Calculations on the point defect Co<sub>i</sub> in baddeleyite-type HfO<sub>2</sub> (net spin 1 μB at charge +2 and 2 μB at charge +1) with DD-r2SCAN (remark: a lower electronic state was found; such barriers missed their lab check, and real ones can be far lower) yield a classical capture barrier from the configuration-coordinate curves (electron capture at charge +2) of 0.65 eV and a Marcus capture barrier (electron capture at charge +2) of 0.61 eV.

With HISS, we obtain for the point defect Ti<sub>i</sub> in 4H-SiC (net spin 2 μB at charge +2 and 3 μB at charge +1) (remark: such barriers missed their lab check, and real ones can be far lower) a classical capture barrier from the configuration-coordinate curves (electron capture at charge +2) of 1.00 eV, a Marcus capture barrier (electron capture at charge +2) of 0.77 eV and a classical capture barrier from the configuration-coordinate curves (hole capture at charge +1) of 2.37 eV.

With HSE06, we obtain for P<sub>Si</sub>-H<sub>i</sub> in β-Si<sub>3</sub>N<sub>4</sub> (space group P6<sub>3</sub>/m) (net spin 0 μB at charge +2 and 1 μB at charge +1, in a metastable form at charge +2) (remark: a lower electronic state was found; it has rearranged away from the named sites; one charge is never the lowest (negative U); the pair isn't bound at some charges; the carrier changes its orbital on the way; one vibration describes it poorly; from an extrapolated curve; such barriers missed their lab check, and real ones can be far lower) a classical capture barrier from the configuration-coordinate curves (electron capture at charge +2) of 0.01 eV, a Marcus capture barrier (electron capture at charge +2) of 0.08 eV and a Marcus capture barrier (hole capture at charge +1) of 0.01 eV.

With HISS, we obtain for the point defect Hf<sub>Al</sub> in α-Al<sub>2</sub>O<sub>3</sub> (space group R-3c) (net spin 0 μB at charge -1 and 1 μB at charge -2) (remark: such barriers missed their lab check, and real ones can be far lower) a classical capture barrier from the configuration-coordinate curves (electron capture at charge -1) of 0.06 eV and a Marcus capture barrier (electron capture at charge -1) of 0.07 eV.

Calculations on Ga<sub>Zn</sub>-Va<sub>O</sub> in ZnGaInO<sub>4</sub> (space group P2/m) (with its cations ordered, on the O site with 3 In + 1 Zn neighbours at a mean 2.12 Å, net spin 0 μB at charge +3 and 1 μB at charge +2) with HSE06 (remark: one charge is never the lowest (negative U); the pair isn't bound at some charges; such barriers missed their lab check, and real ones can be far lower) yield a classical capture barrier from the configuration-coordinate curves (hole capture at charge +2) of 0.55 eV.

Calculations on Ge on N's site in wurtzite AlN (space group P63mc) (net spin 1 μB at charge 0 and 0 μB at charge -1) with HSE06 (remark: such barriers missed their lab check, and real ones can be far lower) yield a classical capture barrier from the configuration-coordinate curves (electron capture at charge 0) of 1.34 eV, a Marcus capture barrier (electron capture at charge 0) of 1.33 eV and a Marcus capture barrier (hole capture at charge -1) of 1.79 eV.

Calculations on Pt<sub>Si</sub>-Na<sub>i</sub> in Si (net spin 1 μB at charge 0 and 0 μB at charge -1) with r2SCAN (remark: the spin is unsure; such barriers missed their lab check, and real ones can be far lower) yield a classical capture barrier from the configuration-coordinate curves (electron capture at charge 0) of 0.00 eV, a Marcus capture barrier (electron capture at charge 0) of 0.00 eV and a Marcus capture barrier (hole capture at charge -1) of 0.79 eV.

Calculations on the point defect Ag<sub>Ga</sub> in beta-Ga<sub>2</sub>O<sub>3</sub> (space group C2/m) (on the Ga site with 6 O neighbours at a mean 2.00 Å, net spin 0 μB at charge +2 and 1 μB at charge +1) with DD-r2SCAN (remark: a lower electronic state was found; the host also self-traps holes; such barriers missed their lab check, and real ones can be far lower) yield a classical capture barrier from the configuration-coordinate curves (hole capture at charge +1) of 0.01 eV and a Marcus capture barrier (hole capture at charge +1) of 0.01 eV.

With HISS, we obtain for the point defect Mo<sub>i</sub> in GaN (net spin 3 μB at charge +3 and 2 μB at charge +2) (remark: from an extrapolated curve; such barriers missed their lab check, and real ones can be far lower) a classical capture barrier from the configuration-coordinate curves (electron capture at charge +3) of 0.79 eV.

With DD-r2SCAN, we obtain for Si<sub>Ga</sub>-Va<sub>As</sub> in GaAs (net spin 1 μB at charge +1 and 0 μB at charge 0) (remark: one charge is never the lowest (negative U); from an extrapolated curve; such barriers missed their lab check, and real ones can be far lower) a classical capture barrier from the configuration-coordinate curves (electron capture at charge +1) of 0.29 eV and a classical capture barrier from the configuration-coordinate curves (hole capture at charge 0) of 0.01 eV.

Calculations on the point defect Mn<sub>Zn</sub> in ZnO (net spin 3 μB at charge +2 and 4 μB at charge +1) with HSE06 (remark: from an extrapolated curve; such barriers missed their lab check, and real ones can be far lower) yield a classical capture barrier from the configuration-coordinate curves (electron capture at charge +2) of 0.26 eV, a Marcus capture barrier (electron capture at charge +2) of 0.37 eV and a Marcus capture barrier (hole capture at charge +1) of 0.19 eV.

Calculations on the point defect Au<sub>Ga</sub> in GaP (net spin 1 μB at charge -1 and 0 μB at charge -2) with r2SCAN (remark: from an extrapolated curve; such barriers missed their lab check, and real ones can be far lower) yield a classical capture barrier from the configuration-coordinate curves (hole capture at charge -2) of 1.10 eV.

With HSE06, we obtain for the point defect H<sub>i</sub> in Ge (net spin 1 μB at charge 0 and 0 μB at charge -1, in a metastable form at charge 0) (remark: one charge is never the lowest (negative U); from an extrapolated curve; such barriers missed their lab check, and real ones can be far lower) a classical capture barrier from the configuration-coordinate curves (electron capture at charge 0) of 0.63 eV, a Marcus capture barrier (electron capture at charge 0) of 0.84 eV, a classical capture barrier from the configuration-coordinate curves (hole capture at charge -1) of 0.00 eV and a Marcus capture barrier (hole capture at charge -1) of 0.00 eV.

With HISS, we obtain for P on O's site in MgO (space group Fm-3m) (net spin 1 μB at charge 0 and 0 μB at charge -1) (remark: the carrier changes its orbital on the way; such barriers missed their lab check, and real ones can be far lower) a classical capture barrier from the configuration-coordinate curves (electron capture at charge 0) of 1.76 eV, a Marcus capture barrier (electron capture at charge 0) of 1.81 eV and a Marcus capture barrier (hole capture at charge -1) of 1.51 eV.

With HSE06, we obtain for the point defect Pt<sub>Si</sub> in zincblende Si<sub>0.5</sub>Ge<sub>0.5</sub> (space group F-43m) (an ordered alloy, net spin 1 μB at charge -1 and 0 μB at charge -2) (remark: the same atoms are lower as another defect; the spin is unsure; such barriers missed their lab check, and real ones can be far lower) a classical capture barrier from the configuration-coordinate curves (electron capture at charge -1) of 0.03 eV, a Marcus capture barrier (electron capture at charge -1) of 0.03 eV and a Marcus capture barrier (hole capture at charge -2) of 1.55 eV.

Calculations on the point defect Se<sub>O</sub> in α-quartz SiO<sub>2</sub> (space group P3<sub>2</sub>21) (net spin 2 μB at charge +2 and 1 μB at charge +1, in a metastable form at charge +2) with HSE06 (remark: the carrier changes its orbital on the way; one vibration describes it poorly; such barriers missed their lab check, and real ones can be far lower) yield a classical capture barrier from the configuration-coordinate curves (hole capture at charge +1) of 0.59 eV.

Calculations on the point defect Va<sub>La</sub> in hexagonal La<sub>2</sub>O<sub>3</sub> (space group P-3m1) (net spin 0 μB at charge -1 and 1 μB at charge -2, in a metastable form at charge -2) with DD-r2SCAN (remark: a lower electronic state was found; one charge is never the lowest (negative U); the carrier changes its orbital on the way; one vibration describes it poorly; from an extrapolated curve; such barriers missed their lab check, and real ones can be far lower) yield a classical capture barrier from the configuration-coordinate curves (electron capture at charge -1) of 0.01 eV.

Calculations on the point defect Te<sub>O</sub> in baddeleyite (ZrO<sub>2</sub>) (on the O site with 3 Zr neighbours at a mean 2.09 Å, net spin 0 μB at charge +2 and 1 μB at charge +1, in a metastable form at charge +1) with HSE06 (remark: it has rearranged away from the named sites; one charge is never the lowest (negative U); the host also self-traps holes; such barriers missed their lab check, and real ones can be far lower) yield a classical capture barrier from the configuration-coordinate curves (hole capture at charge +1) of 0.87 eV and a Marcus capture barrier (hole capture at charge +1) of 0.56 eV.

With DD-r2SCAN, we obtain for Pt on Hf's site in HfZrO4 (space group Pc) (net spin 1 μB at charge -5 and 0 μB at charge -6) (remark: it has rearranged away from the named sites; one charge is never the lowest (negative U); an unsure charge correction; such barriers missed their lab check, and real ones can be far lower) a classical capture barrier from the configuration-coordinate curves (electron capture at charge -5) of 0.09 eV and a Marcus capture barrier (electron capture at charge -5) of 0.09 eV.

Calculations on the point defect Li<sub>In</sub> in bixbyite In<sub>2</sub>O<sub>3</sub> (on the In site with 6 O neighbours at a mean 2.19 Å, net spin 1 μB at charge -1 and 0 μB at charge -2) with HSE06 (remark: one charge is never the lowest (negative U); the carrier changes its orbital on the way; such barriers missed their lab check, and real ones can be far lower) yield a classical capture barrier from the configuration-coordinate curves (electron capture at charge -1) of 0.00 eV and a Marcus capture barrier (electron capture at charge -1) of 0.01 eV.

With DD-r2SCAN, we obtain for the point defect Au<sub>In</sub> in InP (net spin 1 μB at charge -1 and 0 μB at charge -2) (remark: such barriers missed their lab check, and real ones can be far lower) a classical capture barrier from the configuration-coordinate curves (electron capture at charge -1) of 0.35 eV, a Marcus capture barrier (electron capture at charge -1) of 0.36 eV and a Marcus capture barrier (hole capture at charge -2) of 1.04 eV.

Calculations on the point defect Va<sub>In</sub> in CuAu-I ordered In<sub>0.5</sub>Ga<sub>0.5</sub>As (space group P-4m2) (net spin 2 μB at charge -1 and 1 μB at charge -2) with HISS (remark: such barriers missed their lab check, and real ones can be far lower) yield a classical capture barrier from the configuration-coordinate curves (electron capture at charge -1) of 0.00 eV, a Marcus capture barrier (electron capture at charge -1) of 0.00 eV and a Marcus capture barrier (hole capture at charge -2) of 0.14 eV.